Simulation summary

## hafnium silicate (Cmmm, orthorhombic)
PBEsol results
remark: doubtful
wavenumber of the lowest-lying optical phonon at the Brillouin zone centre (negative if imaginary): 141.8 1/cm